Compound & System & Functional & Remark & Result \\
\hline
hydroxylated alpha-Al$_{2}$O$_{3}$ (0001) surface with 15.3 bridging OH groups per square nanometre & reaction O-H* + Mn(EtCp)2 → O-Mn(EtCp)* + EtCpH (first ligand exchange), 1.37 nm² slab cell & transition-state theory on ωB97M-V//r2SCAN+rVV10 & r2SCAN+rVV10 missed its lab check on barriers; crowded by its periodic images & lg(k/s⁻¹), adsorbed state → TS, at 100 °C -0.9; lg(k/s⁻¹), adsorbed state → TS, at 200 °C 2.1; lg(k/s⁻¹), adsorbed state → TS, at 300 °C 4.0; lg(k/s⁻¹), adsorbed state → TS, at 400 °C 5.4 \\
bare GaP(110) & etch step *PH2 + *PH → *P + PH3(g) (PH3 forming from PH2 and a neighbouring PH; once the site has reacted with 3 HF), 1.25 nm² cell & transition-state theory on rev-vdW-DF2//r2SCAN+rVV10 & not checked against measurements; the initial surface may have a lower form; the products lie above the transition state & lg(k/s⁻¹) for surmounting the energy barrier at 25 °C 2.3; lg(k/s⁻¹) for surmounting the energy barrier at 250 °C 6.9; lg(k/s⁻¹) for surmounting the energy barrier at 600 °C 9.4 \\
In-adatom-stabilized clean InN(0001)-(2×2) surface & reaction CH4(g) → CH3* + H* (dissociative adsorption; CH3 goes to the In rest atom and H to the In adatom) at an adatom and the nearest rest atom (bare In and bare In), 1.30 nm² slab cell & transition-state theory on HSE06-D3(BJ)//r2SCAN+rVV10 & r2SCAN+rVV10 missed its lab check on barriers; its electronic state is in doubt; the path was followed in a higher electronic state; the surface has already gained unpaired spins & lg(k/s⁻¹), adsorbed state → TS, at 400 °C -0.8; lg(k/s⁻¹), adsorbed state → TS, at 550 °C 1.4; lg(k/s⁻¹), adsorbed state → TS, at 700 °C 3.0 \\
α-cristobalite SiO2(101) with 4.9 single silanols per nm² & etch step (*O)3Si(CH3) + HF(g) + H2O(g) → (*O)3SiF + CH4(g) + H2O(g) (HF replacing CH3, with H2O as the proton's relay), 1.63 nm² cell & transition-state theory on r2SCAN+rVV10 & this method missed its lab check on barriers; a higher saddle may lie on the way; a lower path may exist; other bonds change too & log₁₀[k(25 °C)/s⁻¹] for reaction from the adsorbed complex -22.6; log₁₀[k(250 °C)/s⁻¹] for reaction from the adsorbed complex -8.0; log₁₀[k(600 °C)/s⁻¹] for reaction from the adsorbed complex -0.2 \\
otherwise clean Si$_{0.5}$Ge$_{0.5}$(001)-(2×1) strained to the Si lattice constant (−2.0%) & reaction SH* → S* + H* (decomposition of an adsorbed fragment; the group's H moves to a surface Si atom that is two bonds from its site) at the two atoms of one dimer (Si-SH and Si-H), 2.36 nm² slab cell & transition-state theory on HSE06-D3(BJ)//r2SCAN+rVV10 & r2SCAN+rVV10 missed its lab check on barriers; one random arrangement of the alloy; the reference surface relaxed to a lower form & decadic logarithm of the kinetic constant for passing over the barrier, k in s⁻¹, at 400 °C 6.8; decadic logarithm of the kinetic constant for passing over the barrier, k in s⁻¹, at 600 °C 8.1; decadic logarithm of the kinetic constant for passing over the barrier, k in s⁻¹, at 800 °C 8.9; decadic logarithm of the kinetic constant for passing over the barrier, k in s⁻¹, at 1000 °C 9.5 \\
(0001)-oriented beta-Si$_{3}$N$_{4}$ with surface concentrations of 6.0 NH$_{2}$/nm2 and 6.0 NH/nm2 & reaction N-Zr(NH2)2(NMe2)* + NH3 → N-Zr(NH2)3* + HNMe2 (co-reactant's ligand exchange; following N-H* + Zr(NMe2)4 → N-Zr(NMe2)3* + HNMe2 and then N-Zr(NMe2)3* + NH3 → N-Zr(NH2)(NMe2)2* + HNMe2 and then N-Zr(NH2)(NMe2)2* + NH3 → N-Zr(NH2)2(NMe2)* + HNMe2; the grafted Zr is bonded to one N, one NH and one NH2 of the surface), periodic cell with a 1.50 nm² cross section & transition-state theory on HSE06-D3(BJ)//r2SCAN+rVV10 with a ωB97M-V cluster correction & r2SCAN+rVV10 missed its lab check on barriers & log10(k$_{f}$/s⁻¹) at 300 °C starting from the adsorbed pre-reaction complex 5.6; log10(k$_{f}$/s⁻¹) at 400 °C starting from the adsorbed pre-reaction complex 6.6 \\
clean Si(001)-2×1 & reaction GeH3Cl(g) → GeH3* + Cl* (dissociative adsorption; the two halves go to facing atoms of two dimer rows) at whichever two nearby dimer atoms give the lowest path (bare Si and bare Si), 2.36 nm² cell & transition-state theory on r2SCAN+rVV10 & this method missed its lab check on barriers; a state with two lone dangling bonds may have a lower, spin-polarized form; the saddle may be that of another motion & lg(k/s⁻¹), adsorbed state → TS, at 400 °C 11.2; lg(k/s⁻¹), adsorbed state → TS, at 600 °C 11.4; lg(k/s⁻¹), adsorbed state → TS, at 800 °C 11.5; lg(k/s⁻¹), adsorbed state → TS, at 1000 °C 11.6 \\
bare Cu(110) facet & reaction NH3 → NH2* + H* (dissociative adsorption), 1.08 nm² slab cell & transition-state theory on rev-vdW-DF2//r2SCAN+rVV10 & r2SCAN+rVV10 missed its lab check on barriers & lg(k/s⁻¹), adsorbed state → TS, at 400 °C 2.6 \\